CsNa2TiCl6 (P1) was studied in r2SCAN+U+rVV10, where its hole effective mass at 4° from [10−1] equals 8.0 m_e, its hole effective mass at 26° from [101] equals 14 m_e and its hole mass mh at 20° off the b-axis equals 35 m_e.